Simulation summary

Crystal, Symmetry, Case, Theory, Remark, Result
Tl₃Lu, Pm3̄m, -, DFT-LDA, -, mean Fermi speed 7.542 10⁵ m/s
B3 HfN, -, -, GW (G₀W₀@PBE), doubtful, mean Fermi speed 7.925 10⁵ m/s
B2 IrTi, -, at 12 gigapascals, GGA-PBEsol, doubtful, mean Fermi speed 3.054 10⁵ m/s
gamma-ZrH, -, +1.6% biaxial strain parallel to (001), GGA-PBEsol, doubtful, mean Fermi speed 3.238 10⁵ m/s
Ni₂RhW, I4/mmm, -1% biaxial strain parallel to (100), HSE06 hybrid DFT, -, mean Fermi speed 4.860 10⁵ m/s
ordered Ta₀.₅Nb₀.₅N, P3̄m1, +1.5% biaxial strain parallel to (112̄0), GGA-PBEsol, doubtful, mean Fermi speed 4.564 10⁵ m/s
Al₂CaSb, P4/mmm, constrained to the CaIn₂Sb lattice, optPBE-vdW, doubtful, mean Fermi speed 6.673 10⁵ m/s
RhTi, P4/mmm, uniaxial strain ∥ [001]: +3%, DFT-LDA, -, mean Fermi speed 3.718 10⁵ m/s; strain energy Es 6.197 meV atom⁻¹; uniaxial tensile stress (negative in compression) 4.679 GPa
CdPtSr₂, R3m, -, rMS-RPBEl, doubtful, mean Fermi speed 4.694 10⁵ m/s
Rh₃V, Pm3̄m, +1.6% biaxial strain parallel to (001), MS-PBEl, -, mean Fermi speed 5.008 10⁵ m/s; strain energy Es 10.64 meV atom⁻¹; average in-plane stress (tensile positive) 7.103 GPa
RuTa, Cmcm, constrained to the TaCu lattice, r2SCAN meta-GGA, doubtful, mean Fermi speed 3.634 10⁵ m/s
CV₂, P3̄m1, +1% biaxial strain parallel to (112̄0), r2SCAN meta-GGA, -, mean Fermi speed 2.331 10⁵ m/s; strain energy Es 3.350 meV atom⁻¹; average in-plane stress (tensile positive) 4.901 GPa
ZnAuNi₂, I4/mmm, -2.25% biaxial strain parallel to (001), HSE06 hybrid DFT, -, mean Fermi speed 6.051 10⁵ m/s
NiPt3, Pm-3m, on the lattice of NiCd3, GGA-PBEsol, doubtful, mean Fermi speed 2.396 10⁵ m/s
FeMoV₂, Fm3̄m, -, GGA-PBEsol, doubtful, mean Fermi speed 2.501 10⁵ m/s
AlMg, C2/m, -, TPSS, doubtful, mean Fermi speed 10.27 10⁵ m/s
InLi₂Ce, Fm3̄m, -, GGA-PBEsol, -, mean Fermi speed 0.439 10⁵ m/s; spin polarization near the Fermi level 90.08 %; maximum site-projected spin moment 0.754 Bohr magnetons
BiIn, P6̄m2, uniaxial strain ∥ [0001]: +2%, WC, -, mean Fermi speed 9.311 10⁵ m/s
Ga, R3̄m, -, r2SCAN+SOC, doubtful, mean Fermi speed 13.52 10⁵ m/s
SnCu₂Sb, P6̄m2, -, HSE06 hybrid DFT, doubtful, mean Fermi speed 9.763 10⁵ m/s
CuAu₂Sb, P4/mmm, constrained to the Au₂CuBi lattice, MS0, -, mean Fermi speed 8.434 10⁵ m/s
CuAg, P4/mmm, -, GGA-PBEsol, doubtful, mean Fermi speed 11.65 10⁵ m/s
WO₂, Fm3̄m, -, rev-vdW-DF2, -, mean Fermi speed 2.014 10⁵ m/s
Ba2ZnSn, Imm2, -, DFT-LDA, -, mean Fermi speed 2.731 10⁵ m/s
SnZnSr, P6̄m2, -, DFT-LDA, doubtful, mean Fermi speed 4.275 10⁵ m/s
CdPd₃, Pm3̄m, -, r2SCAN-L, doubtful, mean Fermi speed 3.167 10⁵ m/s
ZnY₂Si, P4/mmm, -, TM, -, mean Fermi speed 3.809 10⁵ m/s
V₂Er, P6/mmm, -, r2SCAN meta-GGA, -, mean Fermi speed 2.770 10⁵ m/s; spin polarization near the Fermi level -7.91 %; maximum site-projected spin moment 2.827 Bohr magnetons
AuV, P2₁/m, -, DFT-LDA, doubtful, mean Fermi speed 3.151 10⁵ m/s
YAgCuSn, F-43m, -, r2SCAN meta-GGA, doubtful, mean Fermi speed 8.746 10⁵ m/s
rock-salt ZrS, Fm-3m, -, MS0, -, mean Fermi speed 8.103 10⁵ m/s; energy relative to the P4/nmm phase 141.4 meV atom⁻¹
Bi, Pnma, at 4 GPa, optPBE-vdW, -, mean Fermi speed 6.188 10⁵ m/s